First-principles data

At the DFT (r2SCAN) level, La2Ni3InGe4 in P-4m2 shows a states at the Fermi level per eV per atom of its element (Ge 4p) of 0.26.
According to DFT (r2SCAN), SrPd2As2 in I4/mmm has a states at the Fermi level per eV per atom of its element (Sr 4d) of 0.25, a states at the Fermi level per eV per atom of its element (Pd 4d) of 0.33, a states at the Fermi level per eV per atom of its element (As 4s) of 0.039 and a states at the Fermi level per eV per atom of its element (As 4p) of 0.37.
According to DFT (r2SCAN), Mg3Ni2Al in Fd-3m has a states at the Fermi level per eV per atom of its element (Ni 3d) of 0.55 and a states at the Fermi level per eV per atom of its element (Al 3p) of 0.42.
According to DFT (r2SCAN), Ru5ZnSi4 in P4/mmm has a states at the Fermi level per eV per atom of its element (Ru 4d) of 0.44, a states at the Fermi level per eV per atom of its element (Zn 3d) of 0.028 and a states at the Fermi level per eV per atom of its element (Si 3p) of 0.093.
According to DFT (r2SCAN), SmRh3 in P63/mmc has a states at the Fermi level per eV per atom of its element (Sm 5d) of 0.31 and a states at the Fermi level per eV per atom of its element (Rh 4d) of 0.89.
At the DFT (r2SCAN) level, ZrPt6In in P4/mmm shows a states at the Fermi level per eV per atom of its element (Zr 4d) of 0.18, a states at the Fermi level per eV per atom of its element (Pt 5d) of 0.54, a states at the Fermi level per eV per atom of its element (In 5s) of 0.041 and a states at the Fermi level per eV per atom of its element (In 5p) of 0.11.
According to DFT (r2SCAN), ScMnCu4Zn2 in P4/mmm has a states at the Fermi level per eV per atom of its element (Sc 3d) of 1.06, a states at the Fermi level per eV per atom of its element (Mn 3d) of 0.59, a states at the Fermi level per eV per atom of its element (Cu 3d) of 0.094 and a states at the Fermi level per eV per atom of its element (Zn 3d) of 0.010.
At the DFT (r2SCAN) level, TiV5Ir2 in P-4m2 shows a states at the Fermi level per eV per atom of its element (Ti 3d) of 0.51, a states at the Fermi level per eV per atom of its element (V 3d) of 0.61 and a states at the Fermi level per eV per atom of its element (Ir 5d) of 0.22.
At the DFT (r2SCAN) level, Sc4Ni2PtZn in R-3m shows a states at the Fermi level per eV per atom of its element (Sc 3d) of 0.54, a states at the Fermi level per eV per atom of its element (Ni 3d) of 0.52, a states at the Fermi level per eV per atom of its element (Pt 5d) of 0.19 and a states at the Fermi level per eV per atom of its element (Zn 3d) of 0.011.
According to r²SCAN+U, CoSc2IrO8 in Cmmm has a states at the Fermi level per eV per atom of its element (Co 3d) of 0.080, a states at the Fermi level per eV per atom of its element (Sc 3d) of 0.056, a states at the Fermi level per eV per atom of its element (Ir 5d) of 0.95 and a states at the Fermi level per eV per atom of its element (O 2p) of 0.24.
At the DFT (r2SCAN) level, Ti2AuB2 in Cmmm shows a states at the Fermi level per eV per atom of its element (Ti 3d) of 0.62, a states at the Fermi level per eV per atom of its element (Au 5d) of 0.14 and a states at the Fermi level per eV per atom of its element (B 2p) of 0.078.
At the DFT (r2SCAN) level, Y2RuAl3 in P63/mmc shows a states at the Fermi level per eV per atom of its element (Y 4d) of 0.57, a states at the Fermi level per eV per atom of its element (Ru 4d) of 0.53 and a states at the Fermi level per eV per atom of its element (Al 3p) of 0.27.